DFT results

* lanthanum rhodium iridium oxide La<sub>2</sub>RhIrO<sub>6</sub> (C2/m): r²SCAN computed band gap 0.46 eV